Simulation summary

Calculations on the reaction O-H* + O-Si(SiCl3)Cl2* → (O)2Si(SiCl3)Cl* + HCl (later ligand exchange; following O-H* + Si2Cl6 → O-Si(SiCl3)Cl2* + HCl; the grafted Si is bonded to one O of the surface; SiCl3 = trichlorosilyl) on amorphous SiO<sub>2</sub> with 4.1 OH/nm² (1.45 nm² simulation cell) with r2SCAN+rVV10 (remark: may be largely strain; one patch of a glass that a learned potential made) yield a zero-point vibrational contribution to the energy of reaction to the separated products of -0.13 eV.
Calculations on *SiHF<sub>2</sub> → *SiHF + *F over Ru(0001) with rev-vdW-DF2 (remark: not checked against measurements; a bond is so stretched that an adsorbate may be little more than its pieces) yield a reaction energy with each species adsorbed separately of 0.84 eV.
Calculations on polar orthorhombic (Pca21) ZrO<sub>2</sub> with Sr on 3.12% of the cation sites and compensating vacancies on 1.56% of the O sites ((111) film, +2% biaxial strain, one Zr<sub>31</sub>SrO<sub>63</sub> SQS) with r2SCAN+rVV10 yield a cell volume normalised by the number of cation sites of 34.91 Å³, a d<sub>polar</sub>, anion average, referenced to fluorite sites of 0.257 Å and a mean in-plane stress (tensile positive) of 5.8 GPa.
Calculations on the gas-phase dissociation MgEt(OH) → MgEt + OH with B2GP-PLYP-D3(BJ)//ωB97X-D3(BJ) (remark: not checked against measurements) yield a ΔE<sub>diss</sub>(0 K) of 4.68 eV.
With r2SCAN+rVV10, we obtain for Mo(CO)6 adsorbed on a full inhibitor layer of trimethylamine (bound by NMe3 → C3H8N* + ½ H2; 3.4 per nm²) on bare W(110) (1.48 nm² cell) (remark: not checked against measurements) an adsorption energy for molecular (undissociated) adsorption, negative if favourable of -0.50 eV.
With harmonic transition-state theory on rev-vdW-DF2, we obtain for the reaction HI* → H* + I* on Rh(111) precovered with 6.0 I per nm² (1.01 nm² cell) (remark: this method missed its lab check on clean surfaces' barriers; any barrier to entering the layer is left out; the saddle is mainly another motion than the bond's breaking) a log10 of the reactive uptake coefficient at 300 °C, excluding site blocking by the layer of 0.0.
With PBEsol, we obtain for the band of the bend of SiH bonded to Ge and two Si (2 modes per cell) at the reacting site after the step H* + H* → H2(g) (with one atom from each of two neighbouring top atoms that aren't dimerised (SiH-H and GeH-H); each site atom also has an outer H) on H-passivated Si(001)-2×1 (slab model with a cell area of 2.4 nm²) (remark: the product may have lower forms) an intensity-weighted average harmonic wavenumber of 586 1/cm.
Calculations on dissociative electron ionisation of an isolated SnCl<sub>3</sub>(NH<sub>2</sub>) molecule into SnCl<sub>2</sub>(NH<sub>2</sub>)⁺, atomic chlorine and 2 outgoing electrons with ωB97M-V//ωB97X-D3(BJ) (remark: not checked against measurements) yield a thermochemical threshold at 0 K of 11.61 eV.
Calculations on NH3 adsorbed on amorphous Al2O3 with 7.2 F per nm² (coverage 0.90 per nm², intact) with rev-vdW-DF2//r2SCAN+rVV10 (remark: not checked against measurements; one small patch, and a learned potential made the glass; the surface is metastable, as it has a lower form; a bond of the surface opens) yield an energy of adsorption, negative when adsorption is favorable of -1.66 eV.
Calculations on a W-for-Ga substitution in β-Ga<sub>2</sub>O<sub>3</sub> (space group C2/m) (most stable configuration of each charge state) with r2SCAN (remark: the supercell may bias an open shell's anisotropy; not checked against measurements) yield a dE_f/dε_∥ ((001) biaxial strain, tension positive, charge state +2, E<sub>F</sub> = E<sub>VBM</sub>) of -71 meV/% and a rate of change of formation energy with axial tensile strain, stress applied along [100] only, charge +2, electron chemical potential at the valence band maximum of 23 meV/%.
With r2SCAN+rVV10, we obtain for EtOH adsorbed on fluorinated monoclinic HfO2(-111), with 18.3 F per nm² (undissociated, 0.76 molecules/nm²) (remark: not checked against measurements; the surface is metastable, as it has a lower form; a bond of the surface opens) an energy of adsorption, negative when adsorption is favorable of -1.45 eV.
With ωB97X-D3(BJ), we obtain for the gas-phase silylation TaF5 + SiHCl3 → Ta(SiCl3)F4 + HF a molar reaction entropy Δ<sub>r</sub>S at T = 298 K and p = 1 bar of -9.0 J/(mol K) and a ΣZPE(products) − ΣZPE(reactants) of -2.5 kJ/mol.
Calculations on adsorbed C<sub>2</sub>H<sub>4</sub> on Al/Rh-terminated RhAl(110) with detailed balance with unit sticking on rev-vdW-DF2 (remark: this method missed its lab check on binding energies) yield a common logarithm of the desorption rate coefficient k<sub>des</sub> in s⁻¹ at 200 °C of 5.1, a common logarithm of the desorption rate coefficient k<sub>des</sub> in s⁻¹ at 300 °C of 6.9 and a common logarithm of the desorption rate coefficient k<sub>des</sub> in s⁻¹ at 400 °C of 8.2.
Calculations on a perovskite SrTiO<sub>3</sub>/LaAlO<sub>3</sub> (111) superlattice (3/1 cation-layer stacking, stress-free) with LDA (remark: not checked against measurements) yield an E − 0.75 E(perovskite SrTiO<sub>3</sub>) − 0.25 E(perovskite LaAlO<sub>3</sub>) of 15.1 meV per formula unit.
With r2SCAN with HSE06 band edges, we obtain for a Ga-for-Mg substitution in MgO (remark: a further charge may be stable; this method missed its lab check) a most positive stable charge state of 1 e and a lower end of the stable charge-state range of 0.00 e.
Calculations on the reaction Y(hfac)2* + F* + Hhfac(g) → Y(hfac)3* + HF(g) at a top Y atom (originally bonded to 8 F) on YF<sub>3</sub>(010) slab (in-plane supercell area: 1.66 nm2) with ωB97M-V//r2SCAN+rVV10 (remark: not checked against measurements; a state may be metastable; crowded by its periodic images) yield a ΔE<sub>rxn</sub> for the ligand-uptake step of 1.41 eV.
With r2SCAN+rVV10, we obtain for initially clean Ir(100) after adsorption of 0.9 H atoms per nm² (in-plane supercell area: 1.18 nm2) a mean QTAIM (Bader) atomic charge in the starting surface, surface Ir subsequently bonded to 1 added H of -0.06 e, a ⟨q<sub>Bader</sub>⟩ after modification, surface Ir coordinated by 1 added H of 0.01 e, a starting mean length of the surviving Ir–Ir back bonds at surface Ir to which 1 added H will be bonded of 2.673 Å and a ⟨d(Ir–Ir)⟩ of the intact back bonds after modification for surface Ir bonded to 1 of the added H atoms of 2.686 Å.
Calculations on the gas-phase dissociative ionization e⁻ + Hf(NMe2)2(NEtMe) → Hf(NMe2)(NEtMe)⁺ (rearranged) + NMe2 + 2 e⁻ with B2GP-PLYP-D3(BJ)//ωB97X-D3(BJ) (remark: not checked against measurements) yield a thermochemical threshold at 0 K of 9.32 eV.
With rev-vdW-DF2//r2SCAN+rVV10, we obtain for the reaction [C6H17N2Si]* + CoCp2 → C5H5* + [C6H17N2Si]Co(C5H5)* (CoCp2 = bis(cyclopentadienyl)cobalt) at a full inhibitor layer of bis(dimethylamino)dimethylsilane (bound by SiMe2(NMe2)2 → SiC6H17N2* + ½ H2; 0.7 per nm²) on bare Co(0001) (1.47 nm² cell) (remark: not checked against measurements) an E<sub>TS</sub> relative to the separated reactants of 0.30 eV, a transition-state energy relative to the adsorbed state of 1.35 eV and a reaction energy from the separated reactants to the adsorbed products of -0.67 eV.
With PBEsol ΔSCF on HSE06 geometries, we obtain for a Ge atom (bonded to 3 Si at 2.39 to 2.40 Å and 1 Ge at 2.45 Å; 7.9 Å into the Si0.75Ge0.25 from the interface) in a stack of SiO2 on relaxed Si0.75Ge0.25(001) (remark: atoms' shifts narrowly missed their lab check; one small model of the interface; the alloy is an ordered stand-in) a Ge 2p CLS vs. mean BE inside Si<sub>0.75</sub>Ge<sub>0.25</sub> of 0.00 eV, an initial-state (IS) term of the Ge 2p core-level shift (CLS) with the mean line inside the Si<sub>0.75</sub>Ge<sub>0.25</sub> set to zero of 0.00 eV and a total minus initial-state Ge 2p core-level shift (both relative to the mean line inside the Si<sub>0.75</sub>Ge<sub>0.25</sub>) of 0.00 eV.
Calculations on a regular In-O bond near the interface of amorphous SiO2 on amorphous InGaZnO4 (model 2) (0.2 Å into the amorphous SiO2 from interface 2, total charge 0, reaction: In-O + H2 → In-H + H-O) with RPBE (remark: one path at one site in one model; may include a change elsewhere in the stack; not checked against measurements) yield an E<sub>IS</sub> relative to neutral site + H<sub>2</sub>(g) of 0.19 eV, an E<sub>TS</sub> − E(site⁰) − E(H<sub>2</sub>, gas) of 1.40 eV and an E<sub>FS</sub> relative to neutral site + H<sub>2</sub>(g) of 1.13 eV.
With r2SCAN+rVV10, we obtain for a C atom (bonded to 3 H and O) of intact adsorbed MeOH on bare RuAl(110) (coverage 1.00 per nm²) a C-H bond distance of 1.09 Å, a C-O bond distance of 1.44 Å and a vertical position with respect to the top non-H surface atom prior to adsorption of 3.2 Å.
Calculations on wurtzite Al0.75Sc0.25N with Hf on 8.33% of the cation sites and C on 8.33% of the anion sites (stress-free, one quasi-random Al32Sc12Hf4C4N44 cell) with r2SCAN (remark: not checked against measurements) yield a lattice constant a of 3.294 Å and a unit-cell dimension along the c axis of 4.970 Å.
Calculations on an O atom (bonded to 1 In and 3 Zn at 1.96 to 2.23 Å) (the lower in coupling of 2 such) in amorphous In-Zn mixed oxide with a molar In-to-Zn ratio of 1:5 (pristine, quenched model 2) with r2SCAN (remark: such values missed their lab check; a learned potential made the glass) yield a ¹⁷O quadrupole coupling constant (C_Q) of -3.00 MHz and an electric field gradient asymmetry parameter of 0.68.
Calculations on polar orthorhombic (Pca21) ZrO<sub>2</sub> with Mg on 3.12% of the cation sites and compensating vacancies on 1.56% of the O sites ((001)-oriented film at +2% epitaxial strain, biaxial, one Zr<sub>31</sub>MgO<sub>63</sub> special quasirandom structure, uniform switching in which polar layers become spacers and vice versa) with LDA (remark: the same calculation in r2SCAN+rVV10 missed its lab check; real films switch at far lower fields) yield an intrinsic coercive field from max. dE/dP along the path, forward switching of 31.9 MV/cm and an E<sub>c</sub>,int from the path's maximum slope, backward direction of 22.2 MV/cm.
In the lab, BRh (P63/mmc) shows a = 3.309, c = 4.224 Å (hexagonal). Calculations on hexagonal BRh with r2SCAN yield an a of 3.361 Å and a length of lattice vector c of 4.127 Å.
Calculations on the nitrogen monovacancy (V_N) in AlN (charge state +3, free-carrier scattering neglected, defect concentration 1 × 10²⁰ cm⁻³, T = 300 K, RTA) with PBEsol (partly with r2SCAN force constants) + T-matrix and Boltzmann transport (remark: the same calculation in r2SCAN missed its lab check on dopants that give free carriers; the defect's scattering is probably a little low; a lower structure may have been missed; this charge state may not be the stable one) yield an upper cutoff frequency for 50% of the cumulative phonon thermal conductivity of 3.1 THz and a MFP at the 50% point of the phonon thermal conductivity accumulation function of 440 nm.
With ωB97M-V//PBE0-D3(BJ), we obtain for gaseous Zr(NMe2) (remark: a ground state's spin is unsure) an energy of the quartet relative to the doublet of 31.7 kJ/mol.
Calculations on polar orthorhombic (Pca21) Hf<sub>0.5</sub>Zr<sub>0.5</sub>O<sub>2</sub> with Bi on 18.8% of the cation sites and compensating vacancies on 4.69% of the O sites (stress-free, one Hf<sub>13</sub>Zr<sub>13</sub>Bi<sub>6</sub>O<sub>61</sub> SQS, monodomain, 1 = long axis, 3 = polarization direction with fluorite as the nonpolar reference) with r2SCAN (remark: not checked against measurements) yield a d33,f (clamped film, along c) of 0.04 pm/V.
With r2SCAN, we obtain for the N_O defect in melt-quenched amorphous InGaZnO<sub>4</sub> (quench rate: 270 K/ps) (where the host O had bonds of 1.89 Å to Ga and 2.04, 2.04 and 2.10 Å to Zn, Fermi level at the bottom of the conduction band, with respect to 1/2 N<sub>2</sub> and 1/2 O<sub>2</sub>) (remark: a learned potential made the glass; not checked against measurements, and a related check on crystals missed; a single hole may be bound too weakly; one site in one model; may include the glass's own relaxation) an energy required to form the defect in charge state 0 of 4.74 eV.
With r2SCAN+rVV10, we obtain for epitaxial Ag strained to the in-plane lattice of Mg(0001) (2-monolayer film) a Φ of 4.22 eV, a shortest adlayer–Mg(substrate) interatomic distance, first adlayer of 2.82 Å, an abs(μ<sub>spin</sub>) per atom (Hirshfeld, top layer) of 0.00 μB and a d-band center (ε<sub>d</sub>) of the topmost layer relative to E<sub>F</sub> of -4.17 eV.
Calculations on the reaction Si-O + NH3 → Si-NH2 + H-O of one molecule with one Si-O bond in a-SiOₓ (x = 1.75, Si<sub>40</sub>O<sub>70</sub> model) (for a representative 1.63 Å Si–O bond, attacked Si coordinated by 3 O and 1 Si, leaving O by 2 Si, Si–O–Si angle 147°) with PBE0-D3(BJ) on r2SCAN+rVV10 geometries (remark: the glass is a bond-switching model; the attacked bond doesn't fully break) yield a theoretical HOMO–LUMO gap of the transition-state cell at Γ of 6.58 eV and a theoretical zone-centre energy gap of the cell at the product geometry of 6.53 eV.